We ran HSE on Sc₃YO₆ (space group Ia3̄) and found that its calculated least direct gap is 5.47 eV and its calculated band gap with spin-orbit coupling is 5.41 eV.

When Hf₂₃PdN₁₂ (space group Pmm2) (spin polarisation off) is calculated with r²SCAN, the density is 13.20 g/cm³, the cohesive energy is 7.05 eV/atom and the states at Fermi level is 0.435 per eV per atom.

We ran GGA-PBEsol on a (111) slab of B2 IrSc (space group Pm3̄m) and found that its surface energy is 2.35 J/m2.

We ran RPBE on the (110) surface of Heusler Co2FeGe (space group Fm-3m) and found that its adsorption energy of O by RPBE is 0.03 eV.

We ran r²SCAN on ReNb₃In₄Bi₈O₂₈ (space group P1) and found that its formation energy is -1.86 eV/atom.

When Hg₄Te₃Se (space group P4̄m2) is calculated with r2SCAN+rVV10, the calculated band gap is 0.00 eV.

We ran r²SCAN on Ruddlesden-Popper Sr3Cr2O7 (space group I4/mmm) and found that its volume is 12.1 Å³/atom.

When tristrontium aluminate (space group R3̄c) is calculated with r2SCAN+rVV10, the magnetic moment is 0.00 μB/atom.